Calculated properties

r²SCAN+U and HSE06 predicts that Co2AlO4 in Imma has a frequency ω of the strongest infrared-active mode of 529 1/cm, an integrated intensity of the strongest infrared absorption band of 808 km/mol, a total intensity of the IR-active modes of 4244 km/mol and a highest polar LO phonon frequency of 764 1/cm.